{"compound": "InMo6Se8 Chevrel phase", "system": "-1% (0001) biaxial strain", "method": "DFT (PBE)", "calculated VBM–CBM gap [eV]": 0.00, "experiment": "unstrained InMo6Se8 (Mo6PbS8 type, R-3): band gap = 0 eV (a metal, no gap)"}
{"compound": "Nb2Zr4C3N3", "space_group": "P-3m1", "system": "P-3m1 site ordering, fraction of unlike pairs = 33%", "method": "WC", "calculated VBM–CBM gap [eV]": 0.00}